DFT results

amorphous HfO2 film surface with an areal OH density of 6.7/nm², reaction Hf(NMe2)4 → HfC8H24N4(H)* (in which the surface's O-H bond parts, with what it took from the surface in brackets; Hf(NMe2)4 = tetrakis(dimethylamido)hafnium) at a full inhibitor layer of (3-aminopropyl)triethoxysilane (bound by APTES + H* → SiC7H18NO2* + C2H6O; 1.7 per nm²), A = 1.19 nm² per cell
functional: HSE06-D3(BJ)//r2SCAN+rVV10
remark: not checked against measurements; one patch of a glass that a learned potential made
reaction energy (from the separated reactants to the adsorbed products): -0.37 eV

amorphous SiO2 film surface with an areal OH density of 4.1/nm², reaction O-[C5H10F3Si]* + Ru(EtCp)2 → O-Ru(EtCp)* + [C5H10F3Si]EtCp (Ru(EtCp)2 = bis(ethylcyclopentadienyl)ruthenium) at a full inhibitor layer of (dimethylamino)dimethyl(3,3,3-trifluoropropyl)silane (bound by SiMe2(C2H4CF3)(NMe2) + H* → SiC5H10F3* + C2H7N; 2.1 per nm²), A = 1.45 nm² per cell
functional: optB88-vdW//r2SCAN+rVV10
remark: not checked against measurements; one patch of a glass that a learned potential made; the slab has a lower form
reaction energy (from the separated reactants to the adsorbed products): 2.02 eV
reaction energy (from the separated reactants to the separated products): 3.67 eV

hydroxylated wurtzite ZnO(0001), with 5.6 bridging OH per nm², reaction [C6H6N]* + MoO2Cl2 → Cl* + [C6H6N]MoO2Cl at a full inhibitor layer of aniline (bound by aniline + OH* → C6H6N* + H2O; 4.9 per nm²), 1.44 nm² cell
functional: rev-vdW-DF2//r2SCAN+rVV10
remark: not checked against measurements; in the adsorbed product the ligand only bridges to the surface; other bonds change too; the polar slab has an unscreened field
reaction energy (from the separated reactants to the adsorbed products): -0.13 eV

clean (100)-oriented TiN surface, reaction [C4H9S]* + InMe3 → Me* + [C4H9S]InMe2 (InMe3 = trimethylindium) at a full inhibitor layer of butanethiol (bound by BuSH → C4H9S* + ½ H2; 5.6 per nm²), A = 1.78 nm² per cell
functional: rev-vdW-DF2//r2SCAN+rVV10
remark: not checked against measurements; other bonds change too; the reference layer relaxed to a lower form
reaction energy (from the separated reactants to the separated products): 1.12 eV

Si(100)-(2×1), with one NH2 and one H on each dimer, and every NH2 on the same side of the row, reaction Si-H* + Hf(MeCp)2Me(OMe) → Si-Hf(MeCp)2(OMe)* + CH4 (Hf(MeCp)2Me(OMe) = methoxo(methyl)bis(methylcyclopentadienyl)hafnium), 1.18 nm² cell
functional: HSE06-D3(BJ)//r2SCAN+rVV10
remark: not checked against measurements; the gaseous product is hardly bound there
reaction energy (from the separated reactants to the adsorbed products): -0.48 eV

H/Ge(100)-(2×1) at one H per dimer atom, reaction Mo(CO)6 → Mo(CO)5* + CO, A = 1.28 nm² per cell
functional: optB88-vdW//r2SCAN+rVV10
remark: not checked against measurements
reaction energy (from the separated reactants to the adsorbed products): 0.33 eV
reaction energy (from the separated reactants to the separated products): 0.41 eV
desorption energy of the gaseous product: 0.08 eV

bare Cu(111) surface, reaction Ru(PhEt)(Et-chd) → RuC8H12* + C8H10* (Ru(PhEt)(Et-chd) = (1-ethyl-1,4-cyclohexadiene)(ethylbenzene)ruthenium), A = 1.48 nm² per cell
functional: RPBE//r2SCAN+rVV10
remark: not checked against measurements; a structure isn't fully relaxed
reaction energy (from the separated reactants to the adsorbed products, with the surface annealed): 0.89 eV

bare Pt(111) surface, reaction Ru(tmm)(CO)3 → Ru(tmm)(CO)2* + CO* (Ru(tmm)(CO)3 = tricarbonyl(trimethylenemethane)ruthenium) at a full inhibitor layer of 3-hexyne (bound by hexyne → C6H9* + ½ H2; 3.0 per nm²), less one molecule per cell,, A = 1.67 nm² per cell
functional: rev-vdW-DF2//r2SCAN+rVV10
remark: not checked against measurements
reaction energy (from the separated reactants to the adsorbed products): -0.99 eV

a-MoO3 with 4.1 OH/nm² (Mo native oxide model), reaction Mo(MeCp)(CO)2(NO) → Mo(MeCp)(CO)(NO)* + CO (Mo(MeCp)(CO)2(NO) = dicarbonyl(methylcyclopentadienyl)(nitrosyl)molybdenum), A = 1.46 nm² per cell
functional: HSE06-D3(BJ)//r2SCAN+rVV10
remark: not checked against measurements; its electronic state is in doubt; one patch of a glass that a learned potential made; other bonds change too
reaction energy (from the separated reactants to the separated products): -0.03 eV

amorphous Si3N4 with 4.3 NH2 and 4.3 NH per 100 Å² of surface, reaction [C9H21NO3Si]H* + HfCl4 → [C9H21NO3Si]HfCl3* + HCl at a full inhibitor layer of (3-aminopropyl)triethoxysilane (bound by APTES → SiC9H22NO3* + H*; 1.7 per nm²), A = 1.16 nm² per cell
functional: optB88-vdW//r2SCAN+rVV10
remark: not checked against measurements; its edge-sharing tetrahedra may be unusually reactive; one patch of a glass that a learned potential made; the reference layer relaxed to a lower form; the slab has a lower form
reaction energy (from the separated reactants to the separated products): 0.06 eV

hydroxylated monoclinic ZrO2(-111), with 4.5 bridging OH per nm², carrying the product of O-H* + Ru(cymene)(chd) → O-Ru(cymene)(chd·H)*, reaction Ru(cymene)(chd·H)* + H2 → RuH(cymene)(chd·H)* + H* (with that H on an atom that held the fragment), A = 1.33 nm² per cell
functional: ωB97M-V//r2SCAN+rVV10
remark: not checked against measurements
reaction energy (from the separated reactants to the adsorbed products): -0.11 eV

Si0.5Ge0.5(100):OH,H with OH on Si and H on Ge in each dimer, alternating sides along the row, reaction O-H* + Hf(NMe2)4 → O-Hf(NMe2)3* + HNMe2 (Hf(NMe2)4 = tetrakis(dimethylamido)hafnium) at a full inhibitor layer of (dimethylamino)trimethylsilane (bound by SiMe3(NMe2) + H* → SiC3H9* + C2H7N; 3.3 per nm²), less one molecule per cell,, A = 1.22 nm² per cell
functional: HSE06-D3(BJ)//r2SCAN+rVV10
remark: not checked against measurements; one random arrangement of the alloy
reaction energy (from the separated reactants to the adsorbed products): -1.18 eV
reaction energy (from the separated reactants to the separated products): -1.41 eV

bare W(110), reaction LaCp3 → C15H14La* + H* (by C-H scission; LaCp3 = tris(cyclopentadienyl)lanthanum) at a full inhibitor layer of aniline (bound by aniline → C6H6N* + ½ H2; 2.7 per nm²), 1.48 nm² cell
functional: r2SCAN+rVV10
remark: not checked against measurements; the inhibitors move aside, over an unknown barrier
reaction energy (from the separated reactants to the adsorbed products): -0.73 eV

amorphous InGaZnO4 film surface with an areal OH density of 6.9/nm², reaction O-H* + Ru(tmm)(CO)3 → O-Ru(CO)3(tmm·H)* (Ru(tmm)(CO)3 = tricarbonyl(trimethylenemethane)ruthenium) at a full inhibitor layer of aniline (bound by aniline + OH* → C6H6N* + H2O; 4.3 per nm²), less one molecule per cell,, A = 1.16 nm² per cell
functional: optB88-vdW//r2SCAN+rVV10
remark: not checked against measurements; one patch of a glass that a learned potential made; other bonds change too; the slab has a lower form
reaction energy (from the separated reactants to the adsorbed products): 0.16 eV

amorphous Al2O3 slab terminated by 7.2 F per nm², reaction [C6H6N]H* + Hf(NMe2)4 → [C6H6N]Hf(NMe2)3* + HNMe2 (Hf(NMe2)4 = tetrakis(dimethylamido)hafnium) at a full inhibitor layer of aniline (bound by aniline → aniline*; 0.9 per nm²), A = 1.11 nm² per cell
functional: ωB97M-V//r2SCAN+rVV10
remark: not checked against measurements; one patch of a glass that a learned potential made; the slab has a lower form
reaction energy (from the separated reactants to the adsorbed products): -1.73 eV
reaction energy (from the separated reactants to the separated products): -0.71 eV

OH-terminated a-WO3 (4.1 OH/nm²) as a model for tungsten native oxide, reaction C4H10O3P* + H2O → BuPO3H2 + OH* at a full inhibitor layer of butylphosphonic acid (bound by BuPO3H2 + OH* → PC4H10O3* + H2O; 1.4 per nm²), A = 1.46 nm² per cell
functional: HSE06-D3(BJ)//r2SCAN+rVV10
remark: r2SCAN+rVV10 missed its lab check on layers' densities and losses; one patch of a glass that a learned potential made
reaction energy (from the separated reactants to the adsorbed products): 0.04 eV
reaction energy (from the separated reactants to the separated products): 1.31 eV
desorption energy of the gaseous product: 1.27 eV

bare cubic TaN(100), distorted, reaction Si(nPr)(OMe)3 → C6H15O3Si* + H* (by C-H scission, on the surface's metal atoms; Si(nPr)(OMe)3 = trimethoxy(propyl)silane), 1.54 nm² cell
functional: optB88-vdW//r2SCAN+rVV10
remark: not checked against measurements; a structure isn't fully relaxed; its electronic state is in doubt; the ideal slab's distortion is peculiar to this cell
reaction energy (from the separated reactants to the adsorbed products): -3.19 eV

bare Ru(0001) surface, reaction RuO4 → RuO4* (between the inhibitors) at a full inhibitor layer of butanoic acid (bound by nPrCOOH → C4H7O2* + ½ H2; 6.3 per nm²), A = 1.57 nm² per cell
functional: rev-vdW-DF2//r2SCAN+rVV10
remark: not checked against measurements; the inhibitors move aside, over an unknown barrier
reaction energy (from the separated reactants to the adsorbed products): -2.55 eV

bare Mo(110), reaction MoF6 → MoF5* + F* at a full inhibitor layer of 3-hexyne (bound by hexyne → C6H9* + ½ H2; 3.3 per nm²), 1.54 nm² cell
functional: optB88-vdW//r2SCAN+rVV10
remark: not checked against measurements
reaction energy (from the separated reactants to the adsorbed products): -1.80 eV